DFT results

compound, case, functional, remark, initial-state O 1s binding-energy shift (relative to its element's mean in the defect-free film) [eV], initial-state O 1s binding-energy shift (relative to the same atom without the defect) [eV]
amorphous InGaZnO4 of low density (5.24 g/cm³), "O atom (bonded to 2 In and 1 Zn; 3.38 Å from the defect) at interstitial H (charge -1; as H on metal; nearest metals Zn at 1.7 Å, Zn at 1.8 Å, Zn at 3.5 Å, Ga at 3.6 Å and In at 3.7 Å)", r²SCAN, "not checked against measurements; a learned potential made the glass; usually not the lowest form at this charge; includes a lasting rearrangement of the glass; without the cell's charged background, about 0.2 eV higher per unit of positive charge; with the core hole its sign may differ", -0.71, -0.39